amorphous multicomponent oxide with In, Ga and Zn cations in a mole ratio of 2:3:1, In atom (bonded to 6 O at 2.11 to 2.39 Å), defect-free, quenched sample 8 by r2SCAN (remark: such values missed their lab check, which had only other elements; a learned potential made the glass; the sign means little, as η is near 1) → quadrupole coupling C_Q of ¹¹⁵In -145 MHz, field-gradient asymmetry η 0.98
non-crystalline In-Zn oxide of metal composition In:Zn = 2:1, Zn atom (bonded to 5 O; 2.85 Å from the defect) at interstitial H (charge -1; as H on metal; nearest metals Zn at 1.9 Å, In at 2.0 Å, Zn at 2.1 Å, Zn at 2.8 Å and In at 3.3 Å) by r2SCAN (remark: not checked against measurements; a learned potential made the glass; usually not the lowest form at this charge; without the cell's charged background, about 0.2 eV higher per unit of positive charge; with the core hole its sign may differ) → initial-state Zn 1s binding-energy shift (relative to its element's mean in the defect-free film) -0.04 eV, initial-state Zn 1s binding-energy shift (relative to the same atom without the defect) -0.05 eV
a free-standing (0001) film of 7 cation layers cut from wurtzite (P63mc) ZnO, 2×2 cell, with 2 × (OH⁻ added on the positive face and H⁺ added on the negative face), doped with 2 N for O and 1 O vacancy per 36 Å² cell, dopants in the outermost cation layer at the polarization's negative face by LDA on r2SCAN+rVV10 geometries (remark: the same calculation in r2SCAN+rVV10 missed its lab check; unsure, as the film's gap is nearly or fully closed in r2SCAN+rVV10 with the dopants in the middle) → segregation energy from the film's middle (negative if favorable) -1.288 eV per N
(CH3)3CNH2* → CH3C(CH2)(CH3)NH2* + H* on Ru(0001) precovered with 5.9 CH3/nm², 1.02 nm² cell by harmonic transition-state theory on optB88-vdW//rev-vdW-DF2 (remark: the same calculation in rev-vdW-DF2 missed its lab check on clean surfaces' barriers; may be too fast, as any rise to the separated fragments isn't counted) → log10 of the forward rate constant in s⁻¹ (200 °C) 6.3, log10 of the forward rate constant in s⁻¹ (300 °C) 7.4, log10 of the forward rate constant in s⁻¹ (400 °C) 8.2
reaction Ru(EtCp)2* → Ru(EtCp)* + (EtCp)* on Al-terminated RuAl(100) precovered with 1.9 CH3CH(CH2)CH3 per nm², 1.61 nm² cell by harmonic transition-state theory on rev-vdW-DF2 (remark: this method missed its lab check on clean surfaces' barriers; the path may rise further; only an estimate, as no saddle converged; may be too fast, as any rise to the separated fragments isn't counted) → log10 of the forward rate constant in s⁻¹ (200 °C) -14.2, log10 of the forward rate constant in s⁻¹ (300 °C) -9.6, log10 of the forward rate constant in s⁻¹ (400 °C) -6.4, log10 of the reaction probability per collision from the gas (300 °C, if the layer doesn't block it) -17.5
Sn-substituted Ruddlesden-Popper Sr5Ti4O13 (1 Sn on Ti sites per 2 f.u.), stress-free, space group P1, the ideal Ruddlesden-Popper cell's axes a ≤ b, single domain at 0 K and fixed strain by PBEsol (remark: the same calculation in r2SCAN+rVV10 missed its lab check; a very soft mode makes the permittivity uncertain along one axis; functionals disagree on whether it's polar; the cell is polar, so this may be a frozen ferroelectric's response) → mean static permittivity 272, static permittivity along a 371, static permittivity along b 392, static permittivity along c 52.5
amorphous InGaZnO4 of low density (5.24 g/cm³), O atom (of those within 4 Å) whose 1s level changes most at an O vacancy (charge 0) by r2SCAN with half a core hole (remark: such values missed their lab check; a learned potential made the glass; some sites aren't minima in HSE06; some sites include a lasting rearrangement of the glass) → shift of the centroid of the O K-edge absorption (relative to the same atom without the defect, mean over 33 sites) -0.02 eV, shift of the centroid of the O K-edge absorption (relative to the same atom without the defect, lowest of 33 sites) -0.40 eV, shift of the centroid of the O K-edge absorption (relative to the same atom without the defect, highest of 33 sites) 0.61 eV, scatter (1σ) of the shift of the centroid of the O K-edge absorption (over 33 sites) 0.25 eV, shift of the centroid of the O K-edge absorption (relative to the same atom without the defect, mean over the 4 sites where it's bonded to 1 Ga and 2 Zn) 0.02 eV, shift of the centroid of the O K-edge absorption (relative to the same atom without the defect, mean over the 3 sites where it's bonded to 1 Ga and 3 Zn) -0.10 eV
Al6Re [#63], nitrogen-vacancy pair (N(i)–v(Al)), vacancy on the 8f Al site, in another hole beside the vacant site by r2SCAN (remark: not checked against measurements) → formation energy relative to that of another arrangement of the same pair -0.39 eV, formation energy relative to that of N's most stable site (extreme Al-rich limit, where a native defect costs no energy) 1.44 eV, formation energy relative to that of N's most stable site (extreme Re-rich limit, where a native defect costs no energy) 0.93 eV, formation energy relative to that of N's most stable site (chemical potentials midway between their two extremes) 1.15 eV
shorted Hf0.5Zr0.5O2-based FeCAP (Pca21 phase, (111) orientation) with Pt(111) electrodes, 6 cation planes thick, ordered alloy, fcc Pt strained to fit the film, abrupt single-domain model, polarization counted from cubic fluorite, with 1/2 H added for each outermost cation at its top interface, polarized away from the top interface by LDA on r2SCAN+rVV10 geometries (remark: not checked against measurements; an electrode reconstructed in the reference capacitor; includes any change in the interface's reconstruction) → energy change from the stoichiometric interface (relative to H2 at 0 K, uncorrected) -0.53 eV per H added
3C-silicon carbide [#216], rhodium dopant on a silicon site (Rh(Si)), 3C polytype, charge -1, spin 1, about Cs symmetry, nucleus: Rh with 4 C at 2.02 Å, part of the defect and with the most spin by HSE06 (remark: transition-metal guests' couplings missed their lab check; the ground state is unsure; the orbital term is left out, and may be large) → principal ¹⁰³Rh hyperfine value (smallest in size) 11.8 MHz, principal ¹⁰³Rh hyperfine value (middle in size) 12.1 MHz, principal ¹⁰³Rh hyperfine value (largest in size) 18.2 MHz, core-polarization part of the isotropic ¹⁰³Rh hyperfine coupling 5.16 MHz
silicon, substitutional iridium atom (Ir(Si)), net spin 0 μB at charge +1 and 1 μB at charge 0 by HSE06 (remark: such values missed their lab check) → emission width at 0 K (electron capture at charge +1) 0.11 eV, emission width at 0 K (hole capture at charge 0) 0.11 eV
Al(N(CH3)2)(acac) adsorbed on Al-terminated NiAl(100), acac: acetylacetonate by rev-vdW-DF2 → Al-N bond length within the adsorbate 1.79 Å, C-N bond length within the adsorbate 1.45 Å
gallium nitride [#186], ordered alloy with B substituting for 1 of 8 Ga atoms, wurtzite structure, neutral Ga7BN8 cell of symmetry P3m1, in tension along [0001], other stresses relaxed by RPBE (remark: past the peak, where the crystal may have given way) → true tensile stress (at 8.4% tensile strain) 18.1 GPa
C on O's site with added H near the interface of amorphous Al2O3 on amorphous In3GaZn2O8, 5.3 Å into the amorphous In3GaZn2O8 from interface 1 by HISS (remark: one site in one model; includes a wider rearrangement of the stack; the passivant doesn't stay bonded at the defect; an unsure charge correction; its depth differs with its charge; not checked against measurements) → binding energy (positive if bound) relative to a free H atom (charge +5 before and after) 6.10 eV
bare rutile TiO2(110), reaction Ti(acnac)2* + Hacnac(g) → Ti(acnac)3* + H* (on O) (acnac = 4-iminopent-2-en-2-olate) at a top Ti atom (originally bonded to 5 O), 1.15 nm² cell by HSE06-D3(BJ)//r2SCAN+rVV10 (remark: not checked against measurements; a state may be metastable; crowded by its periodic images; sensitive to the slab's thickness) → reaction energy of the ligand's uptake -0.67 eV
[Ga(C10H12N2O8)]⁻ + H2O = [Ga(C10H12N2O8)(OH)]²⁻ + H⁺ (aqueous), ligand, in any protonation state: ethylenediaminetetraacetate by PBE0-D3(BJ)/SMD//B3LYP-D4 with no outer waters and a literature proton hydration energy (remark: the same calculation in ωB97M-V/SMD missed its lab check; the method's mean absolute error on like measurements is 4.1 log units) → pKa at 25 °C 14.0